compound	symmetry	case	theory	remark	result
rutile MgF₂	-	Mg-site In (In_Mg)	r²SCAN with HSE06 band edges	the host's gap may be too narrow; this method missed its lab check	transition level above valence band (+1/0) 6.67 eV; transition level below conduction band (+1/0) 2.79 eV; transition level above valence band (0/-1) 7.00 eV; transition level below conduction band (0/-1) 2.46 eV
hexagonal La₂O₃	-	pair made of an O monovacancy and a H interstitial defect (V_O–Hᵢ), minimum-energy configuration at every charge state	r2SCAN meta-GGA	the spin is unsure; one charge would lose its carrier to a band; not checked against measurements	transition level above valence band (-2/-3) 4.25 eV; pressure coefficient of the transition level's height above the valence band (-2/-3) 30 meV/GPa; pressure coefficient of the transition level's depth below the conduction band (-2/-3) -28 meV/GPa
W on Zr's site in free-standing monolayer 1T-ZrS2	-	-	HSE06 hybrid DFT	such values missed their lab check	transition level above valence band (0/-1) 1.48 eV; transition level below conduction band (0/-1) 0.57 eV; transition level relative to the vacuum level (0/-1) -5.63 eV
alpha-GeTe	R3m	Ge-site Ag (Ag_Ge)	DD-RSH-CAM + a hydrogenic model with r²SCAN's band mass	spin-orbit coupling matters here, and is left out; less sure for a partly filled d or f shell; this method missed its lab check	transition level above valence band (0/-1) 0.00 eV; transition level below conduction band (0/-1) 0.55 eV
α-quartz SiO₂	P3₂21	Pt interstitial defect (Ptᵢ), total spin moment of 1 μB in the +1 charge state and 0 μB in the 0 charge state	HSE06 hybrid DFT	-	transition level above valence band (+1/0) 3.61 eV; transition level below conduction band (+1/0) 4.21 eV
Ru interstitial defect in hydrogenated a-C with 36 at.% H	-	ensemble mean over amorphous models, lowest-energy site in each	DD-PBE0 on r²SCAN geometries	not checked against measurements; the glass is a bond-switching model; inside a band	transition level above valence band (+2/+1) -0.44 eV
Ta3N5	Cmcm	interstitial Mo	r²SCAN with HSE06 band edges	a lower state may be missing; less sure for a partly filled d or f shell; an unsure finite-size correction	transition level above valence band (+4/+2) 1.44 eV; transition level below conduction band (+4/+2) 0.83 eV
3R-MoS2	R3m	P on Mo's site	G0W0 from r²SCAN + r²SCAN+rVV10 relaxation energies	not converged with the cell's size; not checked against measurements	transition level above valence band (0/-1) 0.32 eV
alpha-Al₂O₃	-	O-site Se (Se_O), total spin moment of 0 μB in the +6 charge state and 1 μB in the +5 charge state	HISS	it has rearranged away from the named sites; an unsure charge correction; this method missed its lab check	transition level above valence band (+6/+5) 0.64 eV; transition level below conduction band (+6/+5) 8.80 eV
bixbyite In2O3	Ia-3	Cr on In's site, on the In site with 6 O neighbours at a mean 2.19 Å, net spin 2 μB at charge +1 and 3 μB at charge 0, in a metastable form at charge 0	r2SCAN meta-GGA	this method missed its lab check	transition level above valence band (+1/0) 1.23 eV; transition level below conduction band (+1/0) 0.44 eV
monoclinic ZrO2	P21/c	Ru on Zr's site, net spin 1 μB at charge -1 and 0 μB at charge -2	HSE06 hybrid DFT	-	transition level above valence band (-1/-2) 4.00 eV; transition level below conduction band (-1/-2) 1.29 eV
rutile SnO2	P42/mnm	Si on Sn's site, in its lowest form at each charge	HSEsol	not checked against measurements	transition level above valence band (+1/0) 0.37 eV; pressure coefficient of the transition level's height above the valence band (+1/0) -11 meV/GPa; pressure coefficient of the transition level's depth below the conduction band (+1/0) 65 meV/GPa
monoclinic HfO₂	P2₁/c	pair made of Hf-site Si and a N interstitial defect (Si_Hf–Nᵢ), minimum-energy configuration at every charge state	HSE06 hybrid DFT	not checked against measurements	transition level above valence band (+1/-1) 2.66 eV; pressure coefficient of the transition level's height above the valence band (+1/-1) 11 meV/GPa; pressure coefficient of the transition level's depth below the conduction band (+1/-1) -11 meV/GPa
beta-Ga2O3	C2/m	Sr on Ga's site, on the 4i site with 6 O neighbours at a mean 2.00 Å	HSE06 hybrid DFT	a lower state may be missing; the carriers may be the host's own; a charge may not be stable; the host's gap may be too narrow; not checked against measurements	transition level above valence band (+1/0) 0.22 eV; transition level below conduction band (+1/0) 4.01 eV
beta-Si₃N₄	-	N-site O (O_N), N site in a shell of 3 Si, mean radius 1.74 Å, charge states -2 and -3 with net moments of 1 μB and 0 μB respectively, the -3 state being metastable	HISS	it has rearranged away from the named sites; one charge is never the lowest (negative U); this method missed its lab check	transition level above valence band (-2/-3) 5.64 eV; transition level below conduction band (-2/-3) 0.99 eV
Sn_W defect in a free-standing 2H-WSe₂ monolayer	-	-	r²SCAN+rVV10	such values missed their lab check	transition level above valence band (+1/0) 0.13 eV; transition level below conduction band (+1/0) 1.58 eV; transition level relative to the vacuum level (+1/0) -5.22 eV; transition level above valence band (0/-1) 0.92 eV; transition level below conduction band (0/-1) 0.78 eV; transition level relative to the vacuum level (0/-1) -4.43 eV
monoclinic As₂Se₃	C2/m	Se-site Br (Br_Se), Wyckoff letter i, multiplicity 4, bonded to 3 As, mean bond length 2.62 Å	DD-RSH-CAM	this method missed its lab check	transition level above valence band (+1/-1) 0.80 eV; transition level below conduction band (+1/-1) 0.14 eV
(Re_MoV_Te) pair in suspended monolayer 2H-MoTe₂	-	-	rev-vdW-DF2	such values missed their lab check	transition level above valence band (+1/0) 0.29 eV; transition level below conduction band (+1/0) 0.82 eV; transition level relative to the vacuum level (+1/0) -4.79 eV; transition level above valence band (0/-1) 1.09 eV; transition level below conduction band (0/-1) 0.02 eV; transition level relative to the vacuum level (0/-1) -3.99 eV
an extra Cu atom in fluorosilicate glass (SiOF) with 7% F	-	mean over cells' lowest sites	r²SCAN+rVV10 on r²SCAN geometries	not checked against measurements; the glass is a bond-switching model	transition level above valence band (+2/+1) 0.19 eV; transition level above valence band (+1/-1) 4.54 eV
anatase TiO2	I41/amd	N on O's site	DD-RSH-CAM	an unsure finite-size correction; this method missed its lab check	transition level above valence band (+5/+2) 2.57 eV; transition level below conduction band (+5/+2) 2.09 eV
AlN	-	Al monovacancy (V_Al), total spin moment of 2 μB in the -1 charge state and 1 μB in the -2 charge state	HSE06 hybrid DFT	-	transition level above valence band (-1/-2) 2.40 eV; transition level below conduction band (-1/-2) 3.20 eV
Al adatom on a freestanding 1T-phase PtS₂ monolayer	-	-	rev-vdW-DF2	the same atoms are lower as another defect; such values missed their lab check	transition level above valence band (+2/+1) -0.77 eV; transition level below conduction band (+2/+1) 2.53 eV; transition level relative to the vacuum level (+2/+1) -7.33 eV; transition level above valence band (+1/0) 1.02 eV; transition level below conduction band (+1/0) 0.74 eV; transition level relative to the vacuum level (+1/0) -5.54 eV
rhombohedral BaTiO₃	-	Ti-site Ga (Ga_Ti)	HSE06 hybrid DFT	the host's gap is unsure; not checked against measurements	transition level above valence band (+1/-1) 0.69 eV; transition level below conduction band (+1/-1) 3.60 eV
zinc-blende BP	F-43m	Ni on B's site	G0W0 from r²SCAN + r²SCAN relaxation energies	less sure for a partly filled d or f shell; not converged with the cell's size; not checked against measurements	transition level above valence band (+1/0) 0.47 eV; transition level above valence band (0/-1) 1.46 eV